DFT results

| compound | space group | system | functional | remark | result |
|---|---|---|---|---|---|
| N diffusion along the Σ13 (320)[001] symmetric tilt grain boundary in fcc Cu | - | - | DFT-r2SCAN | this method missed its lab check | energy of N in the substitutional position above its ground-state configuration there 0.46 eV; energy difference between interstitial N and the most stable state of N there 0.00 eV |
| Ni3Si | Pm-3m | vacancy-mediated migration of tin, initial configuration Sn on Ni site plus V(Ni), ground-state pair has Sn shifted to the Si site | PBEsol on r²SCAN geometries | the same calculation in r2SCAN missed its lab check; an upper bound | E_a for diffusion at constant c_v 0.72 eV |